DFT results

optB88-vdW predicts that a HgPt3(111) slab (#221) (film thickness 11.5 Å) has an E_vac − EF of 5.47 eV.